First-principles data

TiNbSi$_{2}$ in Immm, orthorhombic, (010) slab, d$_{slab}$ = 8.9 Å
functional: PET-OMat-S (machine-learned potential)
surface energy per unit area: 1.10 J/m²

hexagonal La2O3 in P-3m1, (0001) surface, 18.1 Å film
functional: GGA-PBEsol
surface energy per unit area: 0.77 J/m²

CoNi$_{2}$Si$_{6}$ in Immm, orthorhombic, (100) slab, d$_{slab}$ = 7.5 Å
functional: r²SCAN
remark: doubtful: it includes the strain energy of another functional's geometry
surface energy per unit area: 1.55 J/m²

InSn in P4/mmm, (110) surface, 7.0 Å film
functional: r²SCAN
surface energy per unit area: 0.41 J/m²

TiMoN$_{2}$ in P$\bar{3}$m1, trigonal, (10$\bar{1}$0) slab, d$_{slab}$ = 9.9 Å
functional: GGA-PBE
surface energy per unit area: 1.86 J/m²

orthorhombic platinum monogermanide, (001) slab, d$_{slab}$ = 6.1 Å
functional: DFT-LDA
remark: doubtful: it includes the strain energy of another functional's geometry
surface energy per unit area: 1.36 J/m²

Sc3AlN4 in I4/mmm, (100) surface, 6.6 Å film
functional: GGA-PBEsol
surface energy per unit area: 1.26 J/m²

TaNb$_{3}$V$_{2}$C$_{6}$ in C2/m, monoclinic, (100) slab, d$_{slab}$ = 4.6 Å
functional: vdW-DF-C09
remark: doubtful: it includes the strain energy of another functional's geometry
surface energy per unit area: 3.67 J/m²

rhombohedral bismuth, (0001) slab, d$_{slab}$ = 3.9 Å
functional: revPBE
remark: doubtful: it includes the strain energy of another functional's geometry
surface energy per unit area: 0.02 J/m²
observed: Bi (phase not stated): mean surface energy = 0.55 J/m² (523 K)

ScOs2 in P63/mmc, (10-10) surface, 4.5 Å film
functional: PET-OMat-S (machine-learned potential)
surface energy per unit area: 2.41 J/m²

W$_{4}$Mo$_{3}$ in I4/mmm, tetragonal, (110) slab, d$_{slab}$ = 4.4 Å
functional: PET-OMAD-S (machine-learned potential)
surface energy per unit area: 3.15 J/m²

MoPt2-type VPt2 in Immm, (001) surface, 12.6 Å film
functional: GGA-PBE
surface energy per unit area: 2.19 J/m²